Calculated properties

Within r2SCAN+rVV10, hexagonal Au2Ba2SbAs [No. 187] is found to have an absorptive part of the interband relative permittivity at 3 eV of 9.7 and an absorptive part of the interband relative permittivity at 5 eV of 6.6.